tetragonal Nb5W4 (space group I4/mmm, tetragonal) / r2SCAN / cell volume per atom 17 A^3/atom
triclinic Pt2NiPdO8 (space group P-1, triclinic) / rVV10 / GH 49.29 GPa / E_Hill 123.3 GPa / isotropic Poisson ratio (VRH) 0.251
triclinic GaSe2 (space group P1, triclinic) / HSE06 / cell volume per atom 27 A^3/atom
orthorhombic AgCu4PtSn2 (space group Pmm2, orthorhombic) / PBEsol / cell volume per atom 15 A^3/atom
tetragonal Hf4V5 (space group I4/mmm, tetragonal) / PET-OMat-S (machine-learned potential) / wavenumber of the lowest-lying optical phonon at the Brillouin zone centre (negative if imaginary) -30.84 1/cm
tetragonal FeSnNi6 (space group P4/mmm, tetragonal) / rSCAN (remark: doubtful: it includes the strain energy of another functional's geometry) / E_f -0.1 eV atom⁻¹
orthorhombic Y3Pd (space group Cmcm, orthorhombic), P = 6 GPa / SG4 / density of states N(E) averaged over approximately EF ± 0.2 eV 1.101 states/eV per atom
Sr2Au2Bi (space group Cmmm) / MACE-MPA-0 (machine-learned potential) / wavenumber of the lowest-lying optical phonon at the Brillouin zone centre (negative if imaginary) 39.61 1/cm
ZrIrSi (space group Pnma) / r2SCAN / cell volume per atom 16 A^3/atom
orthorhombic WCrNi6 (space group Pmm2, orthorhombic) / vdW-DF2 / density of states N(E) averaged over approximately EF ± 0.4 eV 0.928 states/eV per atom / maximum local spin moment 1.241 Bohr magnetons
rhombohedral CsRb2Au3Sb2 (space group R-3m, rhombohedral) / WC / cell volume per atom 33 A^3/atom
monoclinic C7H4F2Se (space group P2_1/m, monoclinic) / HSE06+D3(BJ) / E_f -0.1 eV atom⁻¹